Task: estimate the result of a mean-field microkinetic model on r²SCAN+rVV10//rev-vdW-DF2 (worse than guessing on published processes) for thermal ALD of Pt on Pt(111) from Pt(CH2CHCH2)2, then O2, then CH3OH (doses: 10 Pa for 2 s then 100 Pa for 10 s then 100 Pa for 10 s, with 5 s purges) (remark: this model missed its lab check; depends on steps whose barriers are unknown; the precursor already loosens a ligand as it lands; the model has no sink for the precursor's carbon, so any that stays limits growth; self-limited growth, with solid C favoured; growth that counts as self-limited may still rise with the dose).
Answer: net growth per cycle (GPC) of Pt at 300 °C 17 atoms/nm²